Computed values

compound, case, method, remark, quadrupole coupling C_Q of ¹⁷O [MHz], field-gradient asymmetry η
amorphous InGaZnO4 (a-InGaZnO4), "O atom (bonded to 1 In and 3 Zn; 3.89 Å from the defect) at interstitial H (charge -1; as a hydroxyl; nearest metals Zn at 2.5 Å, Zn at 2.5 Å, Ga at 2.7 Å, In at 2.9 Å and Ga at 3.0 Å)", DFT-r2SCAN, "such values missed their lab check; a learned potential made the glass; it may ionize in a larger cell; metals trap two of the electrons, and in HSE06 such forms are almost never as stable as charge +1", -2.29, 0.83